Crystal; Space group; Theory; Calculated energy band gap [eV]
BiAl(BO3)2; R-3; r²SCAN0; 6.72
AgAuO2; P21/c; DD-r²SCANH with spin-orbit coupling; 1.72
Ba3RhO5; #71; r²SCAN; 0.00
LiCd2InS4; #8; DD-r²SCANH with spin-orbit coupling; 2.97